Calculated properties

Formula  Symmetry  System  Functional  Remark  Result
δ-yttrium sulfide (10-2) surface  No. 11  terminated by S over S and 2 S, from the bulk band edges  DFT-r2SCAN  -  ionisation energy 6.5 eV
tricalcium tungstate  No. 14  substitutional niobium impurity at the tungsten site (Nb_W)  r2SCAN with HSE06 band edges  further charges may be stable  (-1/+1) transition level above the valence band 1.10 eV; (-1/+1) transition level below the conduction band 3.57 eV
intermetallic TiIrPtAl (001) surface  No. 119  terminated by half a layer of IrPt over TiAl  DFT-r2SCAN  -  isotropic surface stress f (tensile positive) 0.3 N/m
scheelite-type yttrium orthovanadate  -  substitutional magnesium impurity at the yttrium site (Mg_Y), in the growth that favours it most  r2SCAN with HSE06 band edges  further charges may be stable  defect formation energy at the valence band maximum (q = +1) 2.99 eV; defect formation energy at the valence band maximum (q = 0) 2.69 eV; defect formation energy at the valence band maximum (q = -1) 3.44 eV